formula, space group, functional, result
Zr2I5Br, Amm2, r2SCAN+D3(BJ), Hill-averaged shear modulus G_H 8.21 GPa; Hill-averaged Young's modulus 19.99 GPa; Hill-averaged Poisson ratio 0.218
Ni2UP2O10, P-1, PET-OMat-S (machine-learned potential), Hill-averaged shear modulus G_H 48.75 GPa; Hill-averaged Young's modulus 124.9 GPa; Hill-averaged Poisson ratio 0.281; longitudinal wave velocity of the polycrystalline aggregate 5.674 km/s; isotropic aggregate V_S 3.130 km/s; Debye characteristic temperature from elastic data 443.4 K
CoPt3Ni3, Imm2, EAM (force field), Hill-averaged shear modulus G_H 56.66 GPa; Hill-averaged Young's modulus 155.6 GPa; Hill-averaged Poisson ratio 0.373; longitudinal wave velocity of the polycrystalline aggregate 4.231 km/s; isotropic aggregate V_S 1.905 km/s; Debye characteristic temperature from elastic data 275.9 K
ZnFe6Ge, P4/mmm, MACE-MPA-0 (machine-learned potential), Hill-averaged shear modulus G_H 55.80 GPa; Hill-averaged Young's modulus 150.3 GPa; C11 192.5 GPa; C12 142.7 GPa; C13 153.0 GPa; C33 192.9 GPa
ZrAu5Ag2, I4/mmm, MACE-MPA-0 (machine-learned potential), Hill-averaged shear modulus G_H 23.89 GPa; Hill-averaged Young's modulus 66.76 GPa; C11 129.6 GPa; C12 84.60 GPa; C13 106.6 GPa; C33 134.5 GPa
Al8P7As, Fmm2, MACE-MPA-0+D3(BJ) (machine-learned potential), Hill-averaged shear modulus G_H 43.09 GPa; Hill-averaged Young's modulus 113.2 GPa; Hill-averaged Poisson ratio 0.314; H_V (empirical estimate) 6.506 GPa; longitudinal wave velocity of the polycrystalline aggregate 7.851 km/s; isotropic aggregate V_S 4.087 km/s
ZnAgSr, P-62m, PET-MAD-S 1.6 (machine-learned potential), Hill-averaged shear modulus G_H 14.88 GPa; Hill-averaged Young's modulus 39.60 GPa; C11 47.67 GPa; C12 29.33 GPa; C13 33.88 GPa; C33 68.64 GPa
MgZr2N, Cmcm, MACE-MPA-0 (machine-learned potential), Hill-averaged shear modulus G_H 44.60 GPa; Hill-averaged Young's modulus 112.4 GPa; Hill-averaged Poisson ratio 0.260; longitudinal wave velocity of the polycrystalline aggregate 5.142 km/s; isotropic aggregate V_S 2.927 km/s; Debye characteristic temperature from elastic data 372.3 K
PdNiPt8La2, P6/mmm, MACE-MPA-0 (machine-learned potential), Hill-averaged shear modulus G_H 65.89 GPa; Hill-averaged Young's modulus 175.3 GPa; frequency of the highest optical mode at Γ in the computed cell 278.5 cm-1; relative energy vs. P-6m2 ordering -17.61 meV/atom; Hill-averaged Poisson ratio 0.331; longitudinal wave velocity of the polycrystalline aggregate 4.183 km/s
Cr2CdTe4, Fd-3m, MACE-MPA-0 (machine-learned potential), Hill-averaged shear modulus G_H 18.39 GPa; Hill-averaged Young's modulus 49.28 GPa; C11 67.70 GPa; C12 43.18 GPa; C44 24.13 GPa; Hill-averaged Poisson ratio 0.340
Zn3CoBa, Pm-3m, SevenNet-l3i5 (machine-learned potential), Hill-averaged shear modulus G_H 24.80 GPa; Hill-averaged Young's modulus 65.05 GPa; C11 133.9 GPa; C12 19.35 GPa; C44 13.03 GPa; Hill-averaged Poisson ratio 0.312
In5Al2N3As4, R3m, PET-OMAD-S (machine-learned potential), Hill-averaged shear modulus G_H 31.09 GPa; Hill-averaged Young's modulus 82.26 GPa; C11 121.0 GPa; C12 56.09 GPa; C13 47.57 GPa; C33 154.8 GPa
KH3Cu2S2O10, C2/m, SevenNet-0 (machine-learned potential), Hill-averaged shear modulus G_H 22.90 GPa; Hill-averaged Young's modulus 57.79 GPa; Hill-averaged Poisson ratio 0.262; longitudinal wave velocity of the polycrystalline aggregate 4.665 km/s; isotropic aggregate V_S 2.650 km/s; Debye characteristic temperature from elastic data 392.9 K
Rh7Al, Fm-3m, PET-OMat-S (machine-learned potential), Hill-averaged shear modulus G_H 122.4 GPa; Hill-averaged Young's modulus 311.3 GPa; C11 340.6 GPa; C12 171.2 GPa; C44 156.6 GPa; Hill-averaged Poisson ratio 0.272
AlO2, P-1, r2SCAN+D3(BJ), Hill-averaged shear modulus G_H 30.54 GPa; Hill-averaged Young's modulus 77.66 GPa; Hill-averaged Poisson ratio 0.272
Be4CsP3, P4/mmm, MACE-MPA-0 (machine-learned potential), Hill-averaged shear modulus G_H 37.90 GPa; Hill-averaged Young's modulus 93.58 GPa; C11 147.6 GPa; C12 16.51 GPa; C13 34.86 GPa; C33 76.95 GPa